HSE06 predicts that the Ge interstitial near the interface between HfO2/SiO2 and Si0.75Ge0.25(001) strained to Si (7.0 Å into the Si0.75Ge0.25 from interface 4, the lower (001) face of Si0.75Ge0.25 against SiO2, bonded to 2 Ge + 4 Si at charge +2, bonded to 3 Si at charge -2) (remark: one site in one model) has a total spin magnetization in charge state +1 of 1 μB, a shortest bond length of the Ge atom, to Si, charge state +1 of 2.387 Å, an IAO-based partial atomic charge on Ge at total charge +1 of 0.04 e and a peak single-atom spin from Hirshfeld population analysis, on Si, in the +1 charge state of 0.30 μB. r2SCAN predicts that an O atom (bonded to 2 In and 1 Zn; 3.29 Å from the defect) at an O vacancy (charge 0; the missing O was bonded to 3 In; nearest metals In at 1.7 Å, In at 2.1 Å, In at 2.5 Å, In at 3.1 Å and In at 3.1 Å) in amorphous InGaZnO_x (In/Ga/Zn molar ratio 4/1/1) (remark: not checked against measurements; a learned potential made the glass; it may ionize in a larger cell; with the core hole its sign may differ) has an initial-state O 1s core-level binding energy shift relative to the O average in the defect-free film of -0.15 eV and an initial-state ΔBE(O 1s) vs. the same atom without the defect of 0.08 eV. ωB97X-D3(BJ) predicts that the vapor-phase abstraction reaction of (ethylbenzene)(1,3-butadiene)ruthenium with NH2 to Ru(cyclo[C(CH2CH2)CHCHCHCHCH])(CH2CHCHCH2) + NH3 (PhEt: ethylbenzene) has an entropy change of the reaction at 298 K and 1 bar of 2.8 J/(mol K) and a ZPE correction to ΔH_rxn of 0.9 kJ/mol. r2SCAN+rVV10 gives the reaction Si-O + CH3OH → Si-OCH3 + H-O of one molecule with one Si-O bond in glassy Si2N2O (local environment of one bond selected as typical: 1.64 Å long, 1 O and 3 N on the attacked Si, 2 Si on the outgoing O, whose other bond lies at 128° to it, in the pre-reaction complex) (remark: a learned potential made the glass; other bonds change too) a partial charge of the attacked silicon from Bader analysis of 3.13 e, a net atomic charge of the leaving O from Bader analysis of -1.64 e, a net Bader charge on the reacting molecule's O of -1.30 e and a transferred-H Bader charge of 0.66 e. r2SCAN+rVV10 gives the hydroxylated (111) surface of MgO bearing 13.1 bridging OH groups per nm², following replacement of 9.8 of these groups per nm² with chlorine (0.92 nm² slab cell) (remark: a rebuilt layer, which a real surface needn't reach; from a provisional projection) a mean Mg–O back-bond ICOHP on the unmodified surface (bonds that stay intact, surface Mg later lifted and bonded to 3 added Cl) of -1.52 eV and a post-modification average ICOHP of the intact back-bonds to O from a raised surface Mg coordinated to 3 added Cl of -1.48 eV. RPBE//r2SCAN+rVV10 gives the ligand transfer F* + Hhfac → hfac* + HF, which hands hfac to a top Ca atom (originally bonded to 7 F) on CaF2(111) surface (1.52 nm² slab cell) (remark: r2SCAN+rVV10 missed its lab check on barriers; a lower path may exist; no saddle was found) an energy barrier from the adsorbed state of 0.56 eV. HSE06 gives a Sn dopant on an In site paired with a C dopant on an O site (SnIn–CO) in bixbyite In2O3 (lowest-energy configuration for each charge state) (remark: the pair may not be bound; not checked against measurements) a ΔV_rel (q = +2, EF = EV) of 5.1 Å3 and a relaxation volume ΔV_rel of the +2 charge state, Fermi energy at the conduction band edge of 17.0 Å3. r2SCAN gives an In atom (bonded to 6 O; to 5 O without the defect; 2.93 Å from the defect) at interstitial H (charge -1; as a hydroxyl; nearest metals Ga at 2.4 Å, Ga at 2.5 Å, In at 2.6 Å, Ga at 2.7 Å and In at 2.9 Å) in amorphous In-Ga-Zn oxide (In:Ga:Zn = 2:3:1) (remark: not checked against measurements; a learned potential made the glass; it may ionize in a larger cell; metals trap two of the electrons, and in HSE06 such forms are almost never as stable as charge +1; without the cell's charged background, about 0.2 eV higher per unit of positive charge; with the core hole its sign may differ) an initial-state In 1s core-level binding energy shift relative to the In average in the defect-free film of 0.27 eV and an initial-state ΔBE(In 1s) vs. the same atom without the defect of 0.04 eV. r2SCAN on r2SCAN+rVV10 geometries gives intact adsorbed SiF4 on clean GaN(10-10) (coverage 1.01 × 10¹⁴ cm⁻²) (remark: partly dissociated, with a bond stretched by over 18%) a ΔVL on adsorption with respect to the adsorbate-free substrate of 0.77 eV. HSE06 (partly with r2SCAN force constants) + T-matrix and Boltzmann transport predicts that a P interstitial defect (P_i) in monoclinic HfO2 (+3 charge state, 1 × 10²⁰ defects per cm³, at 300 K within the relaxation time approximation, excluding scattering by free carriers) (remark: the same calculation in r2SCAN missed its lab check on dopants that give free carriers; the defect's scattering is probably a little low; the host's anharmonic force constants fit less well than usual) has a phonon frequency at 50% cumulative lattice thermal conductivity of 1.9 THz and a MFP below which phonons contribute 50% of the lattice thermal conductivity of 42 nm. PBEsol gives indium diffusion along the Σ11 (113)[1-10] symmetric tilt grain boundary in face-centered cubic iridium (remark: the same calculation in r2SCAN missed its lab check) an In_Ir–V_Ir pair migration barrier along [1-10] of 2.19 eV and an In_Ir–V_Ir pair migration barrier along [33-2] of 3.18 eV. PBEsol predicts that polar Pca2₁ HfO2 with cation-site fractions of 6.25% Y and 3.12% W (σ = 0, one Hf29Y2WO64 SQS supercell, coherent polarization reversal with polar/spacer layer exchange) (remark: not checked against measurements; another path to the same state is lower) has a polarization reversal barrier of 79.6 meV per formula unit. one-shot HSE06 on r2SCAN+rVV10 orbitals and geometries gives an unsupported (001) nanosheet comprising 6 cationic layers of m-HfO2 (P21/c) (2×1 cell, bare faces, 2 samarium in place of hafnium and 1 oxygen vacancy per 53 Å² cell, dopants in the first cation layer from the surface) (remark: not checked against measurements; includes a lasting rearrangement of the host) a ΔE_sol for host + bixbyite Sm2O3 → Sm-doped host + monoclinic HfO2 of -0.379 eV per Sm. r2SCAN predicts that Ta (Im-3m) (pure shear stress on the (123) plane in the [-1-11] direction) (remark: not checked against measurements; in r2SCAN an instability sets in before the peak) has an engineering shear strain at peak shear stress of 19.8 %. HISS predicts that As on Si's site next to Zr on Si's site in alpha-quartz SiO2 (P3221) (net spin 1 μB at charge 0 and 0 μB at charge -1) (remark: one charge is never the lowest (negative U); such barriers missed their lab check, and real ones can be far lower) has a classical thermal barrier for electron capture from the 1D configuration-coordinate model, starting charge state 0 of 0.70 eV, a non-radiative electron-capture barrier by Marcus theory, starting from charge state 0 of 0.74 eV and an Eb (Marcus), hole capture, q = -1 of 0.56 eV. r2SCAN on HSE06 geometries predicts that Tc on Zr's site in monoclinic ZrO2 (P21/c) (charge 0, spin 3/2, about C1 symmetry, nucleus: O with 1 Tc at 2.12 Å and 3 Zr at 2.16 to 2.29 Å, 2.12 Å from the atom with the most spin) has a ¹⁷O quadrupolar coupling constant CQ of -1.93 MHz and a local spin population from Voronoi analysis of 0.064 electrons. CCSD(T) with measured sublimation enthalpies and rev-vdW-DF2's formation energy of the solid gives the gas–solid reaction 2 RuH2(PF3)4(g) + 3 SiCl4(g) + 4 H2(g) → Ru2Si3(s) + 8 PF3(g) + 12 HCl(g) a ΔrH(298 K) of 10.16 eV. r2SCAN gives Ni substituting for Sc at the Σ5 (310)[001] symmetric tilt grain boundary in L12 Al3Sc (0.95 solute atoms per nm²) a shortest Ni-Al contact of 2.30 Å, a shortest Ni-Sc contact of 2.63 Å and a dilation normal to the GB plane relative to the clean GB of -0.02 Å. r2SCAN predicts that a Ga atom (bonded to 4 O; 2.61 Å from the defect) at an O vacancy (charge +2; the missing O was bonded to 2 Ga and 1 Zn; nearest metals Zn at 2.0 Å, Ga at 2.3 Å, Ga at 2.6 Å, In at 3.0 Å and Ga at 3.7 Å) in amorphous In-Ga-Zn oxide (In:Ga:Zn = 1:4:1) (remark: not checked against measurements; a learned potential made the glass; includes a lasting rearrangement of the glass; without the cell's charged background, about 0.2 eV higher per unit of positive charge; with the core hole its sign may differ) has an initial-state Ga 1s core-level binding energy shift relative to the Ga average in the defect-free film of 0.30 eV and an initial-state ΔBE(Ga 1s) vs. the same atom without the defect of 0.20 eV. r2SCAN on r2SCAN+rVV10 geometries gives adsorbed atomic O on Si0.5Ge0.5(100)-(2×1), with one Cl on each dimer atom (coverage 0.82 per nm²) (remark: one random arrangement of the alloy; a bond of the surface opens) a ΔVL on adsorption with respect to the adsorbate-free substrate of 0.00 eV. harmonic transition-state theory on RPBE//rev-vdW-DF2 gives the reaction Al(C2H5)3* + RuF5* → Al(C2H5)3F* + RuF4* on Al/Ru-terminated RuAl(110) (remark: a bond is so stretched that an adsorbate may be little more than its pieces; further bonds break past the saddle) a log10 of the reverse rate coefficient in s⁻¹ per surface site at 300 °C, for unit coverages of the reacting species of -2.1. r2SCAN on HSE06 geometries predicts that substitutional Ge paired with substitutional Au (GeSi–AuSi) in Si (charge 0, spin 3/2, about C3v symmetry, nucleus: Si with 4 Si at 2.35 to 2.36 Å, 5.91 Å from the atom with the most spin, mean of 3 alike) (remark: the ground state is unsure) has a local spin population from Voronoi analysis of 0.035 electrons. r2SCAN with a full core hole gives the mean spectrum of 8 random O atoms in non-crystalline Ga-Zn oxide of metal composition Ga:Zn = 2:1 (non-defective cell, melt-quench realization 6, spectrum broadened by 1 eV, photon energies calibrated using the experimental ZnO peak) (remark: not checked against measurements; a learned potential made the glass) a X-ray absorption cross section at the single peak of the oxygen K edge of 1.09 Mb. RPBE on rescaled rev-vdW-DF2 geometries gives one carbon atom incorporated on the aluminum sublattice in the outermost plane of the aluminum-terminated (100) face of NiAl (C displaced from the lattice site after relaxation) (remark: the same calculation in rev-vdW-DF2 missed its lab check on pure metals; the clean slab may be magnetic) an energy cost of replacing one aluminum atom by carbon, relative to gaseous CH4 less 2 H2 and to solid aluminum of 2.91 eV. HSE06 on r2SCAN geometries predicts that an O atom (bonded to 3 Ga; 3.37 Å from the defect) at an O vacancy (charge 0; the missing O was bonded to 3 Ga; nearest metals Ga at 1.4 Å, Ga at 1.7 Å, Ga at 2.3 Å, Ga at 3.3 Å and Ga at 3.4 Å) in non-crystalline Ga2O3 (remark: such values missed their lab check; a learned potential made the glass; includes a lasting rearrangement of the glass) has a ¹⁷O quadrupole coupling constant (C_Q) of 5.81 MHz. RPBE//rev-vdW-DF2 gives the reaction SiH2I2* → SiH2I* + I* on Si-terminated MnP-type RhSi(011) (axes b < a < c) precovered with 8.8 Cl per nm² (1.58 nm² cell) (remark: a lower path may have been missed; any barrier to entering the layer is left out) an apparent activation barrier, referenced to the gas-phase reactant of 2.40 eV. CCSD(T) with measured sublimation enthalpies and rev-vdW-DF2's formation energy of the solid predicts that the reaction WCl6(g) + 5/3 Si3H8(g) → WSi2(s) + 3 SiCl2(g) + 20/3 H2(g) has a ΔrH(298 K) of -2.20 eV. HSE06 gives an O vacancy in the interface region of SiO2 on Si(001), model 3 (site in the amorphous SiO2 film, 4.2 Å off interface 1, CN = 2 (Si)) (remark: one site in one model; shallow levels aren't counted) a defect charge stable across the Si bandgap of 0.00 e. optB88-vdW//rev-vdW-DF2 predicts that the reaction Ru(Me-amd)2(CO)2* → Ru(Me-amd)(CO)2* + Me-amd* on Ru/Si-terminated CsCl-type RuSi(110) (Me-amd: N,N'-dimethylacetamidinate) (remark: this method puts whole depositions too far uphill) has a reaction energy E_rxn, non-interacting separate adsorbates of -2.46 eV. ωB97M-V/SMD//B3LYP-D4 predicts that the fourth transition state in the aqueous cleavage of the Si-Si bond of SiF3-SiH(SiH3)2 (a cluster model of silicon) by F⁻ (3 further explicit waters, etchant at 1 mol/L, associative path; at this point: 2 H transfers) has an IAO-derived charge of the silicon center of 2.07 e and a charge of the departing Si atom in the intrinsic atomic orbital basis of -0.41 e. r2SCAN gives the interstitial-substitutional C-F pair, with F replacing Ru and displaced from the ideal lattice site, in Ru (P63/mmc) (supercell of 96 sites, d(C–F) = 2.36 Å, no host neighbors in common, CN(C–Ru) = 5, CN(F–Ru) = 3) (remark: not checked against measurements; may include binding to the vacancy beside F; the interaction reaches far, so further shells and periodic images may matter) a pair binding energy (positive when binding is favorable) of 0.877 eV. r2SCAN molecular dynamics gives a recoil event initiated on the sulfur sublattice of WS2 (2H polytype, 3-fold W-coordinated, 150-atom supercell at 0 K, r2SCAN+rVV10 lattice constants, recoil along [-1 0.04 0.96 0.42], 4° from the nearest bond direction, impact parameter 0.2 Å to the W atom 2.4 Å ahead) (remark: not checked against measurements) a displacement threshold Td for residual damage of any type of 16.4 eV and a TDE for Frenkel pair production (PKA or any other atom) of 16.4 eV.